Computed values

formula, symmetry, case, theory, remark, result
quartz (SiO2), P3_221, "F_i defect, in its lowest form at each charge", DFT-HSE06, not checked against measurements, "lowest eigenvalue of the elastic dipole tensor in charge state -1, with the Fermi level at the VBM (positive for lattice expansion) 0.8 eV; middle of the three eigenvalues of the elastic dipole P, charge state q = -1, Fermi level pinned at the VBM, P > 0 for expansion 5.8 eV; maximum principal elastic dipole, charge -1, EF − E_VBM = 0 (positive for expansion) 11.0 eV"
InGaZnO4, P2/m, "Zn_In defect, Ga and Zn ordered in rows, charge +1, spin 1, on the In site with 6 O at a mean 2.19 Å, about Cs symmetry, nucleus: In with 6 O at 2.16 to 2.23 Å, 3.86 Å from the atom with the most spin, mean of 2 alike", DFT-HSE06, the isotropic part lacks core polarization, principal ¹¹⁵In hyperfine coupling constant of smallest magnitude -25.8 MHz; principal ¹¹⁵In hyperfine coupling constant of intermediate magnitude -26.2 MHz; largest-magnitude principal value of the ¹¹⁵In hyperfine tensor -26.9 MHz
gas-phase reaction CH2CNH → CH2CN + H, -, -, r²SCAN-D4//PBE0-D3(BJ), -, ΔH_298K of reaction 288.2 kJ/mol
single H adatom on the Cu(111) surface, -, -, r²SCAN+rVV10, -, "shortest distance to an Cu atom at the most stable adsorption site 1.73 Å; vertical distance above the outermost atom of the clean surface, at the minimum-energy site 0.99 Å; Bader charge at the lowest-energy site -0.30 e; absolute Hirshfeld spin moment of the adatom at its most stable site 0.00 Bohr magnetons; hcp versus fcc hollow energy difference, hcp minus fcc 0.001 eV"